Computed values

Calculations on tetragonal ThRhP (thorium rhodium phosphide) (I4_1md) with DFT-r2SCAN yield a V/N of 19.9 Å3/atom.